First-principles data

At the HSE06-D3(BJ)//r2SCAN+rVV10 level, the reaction O-AlMe(OiPr)* + N2H4 → O-Al(OiPr)(NHNH2)* + CH4 (co-reactant's ligand exchange; following O-H* + AlMe2(OiPr) → O-AlMe(OiPr)* + CH4; the grafted Al is bonded to one O and one OH of the surface) on OH-terminated α-cristobalite SiO₂(101) with 4.9 OH nm⁻² as single silanols (1.63 nm² surface cell) (remark: not checked against measurements; includes a rearrangement of the surface) shows a pre-reaction adsorption energy (negative = energetically favorable) of -0.97 eV.